{"formula": "Zn2STe", "sg": "#115", "xc": "DFT (PBEsol)", "calculated energy band gap [eV]": 0.87, "experimental value": "ZnS0.5Te0.5 (alloy): band gap = 2.36 eV"}
{"formula": "Pd2SrP2", "sg": "#69", "xc": "DFT (PBEsol)", "lattice parameter a [Å]": 5.947, "unit-cell edge length b [Å]": 5.951, "c lattice constant [Å]": 9.702, "D_calc [g/cc]": 7.011, "average nearest-neighbor distance [Å]": 2.523, "Sr–neighbour distance averaged over the 16 closest atoms [Å]": 3.195}